First-principles data

Calculations on a surface Ru atom (bonded to H and 9 Ru, and to C of the adsorbate; level with the adsorbate-free surface's top heavy atom; one of 2 alike) beside intact adsorbed NiCp2 on adsorbate-free Ru (0001) facet (coverage 0.99 per nm²) with RPBE ΔSCF on r2SCAN+rVV10 geometries (remark: its lab check passed, but had no case like this; partly dissociated, with a bond stretched by over 18%) yield a core-level Ru 3d5/2 binding energy (from the Fermi level, calibrated to one measured line) of 279.72 eV and a core-level Ru 3d5/2 binding-energy shift (relative to the substrate's own line) of -0.27 eV.